1. CsCl-type RhMn: r²SCAN minimum site-exchange energy of two unlike atoms 1.78 eV
2. orthorhombic TaCoSr4O8 (space group Cmmm, No. 65): HSE theoretical bandgap 3.85 eV